Calculated properties

InRhO3 (space group Pnma)
functional: HSE06
computed min. direct gap: 2.19 eV
computed Eg^SOC: 2.18 eV

Hf4AuAl3 (space group Pmm2)
functional: r2SCAN
elastic tensor component C11: 180 GPa
elastic tensor component C12: 103 GPa
elastic tensor component C13: 86.1 GPa
elastic tensor component C22: 218 GPa
elastic tensor component C23: 93.6 GPa
elastic tensor component C33: 221 GPa

ThCr2Si2-type BaRu2As2 (space group I4/mmm)
functional: r2SCAN
wavelength of the reflectance dip: 490 nm
R at the reflectance dip: 41 %

Ca3MgCu (space group P21/m, no. 11)
functional: r2SCAN
mean atomic volume: 31 Å³ per atom